We ran rev-vdW-DF2 on RbLiI2 (P4/mmm) (remark: doubtful: the cell and its end members may not have kept one structure) and found that its alloy formation enthalpy from the Fm-3m parent compounds RbI and LiI is 151.6 meV atom⁻¹.